Simulation summary

crystal; symmetry; case; functional; remark; result
rhombohedral BaTiO3; R3m; Ru on Ba's site; r2SCAN with HSE06 band edges; further charges may be stable; "number of unpaired electrons (q = +4) 0.00; number of unpaired electrons (q = +2) 2; number of unpaired electrons (q = +1) 1; number of unpaired electrons (q = 0) 0.00; number of unpaired electrons (q = -1) 1; number of unpaired electrons (q = -2) 0.00"
β-Ga2O3; -; C_O-Fe_Ga complex; r2SCAN; "the host may rearrange around C_O–Fe_Ga(+5); C_O–Fe_Ga(+5) may not be converged"; metastable E(4+/5+) - E_VBM 1.26 eV
La6In2CO; Fm-3m; (111) surface, ending in O over La3In; r2SCAN; -; E_vac − E_F 3.2 eV
Ca2Ti3O8; C2/m; Ca on Ti's site, site 4h at 0 0.27 0.5; r2SCAN with HSE06 band edges; further charges may be stable; "E(2-/-) - E_VBM 1.17 eV; E_CBM - E(2-/-) 3.25 eV"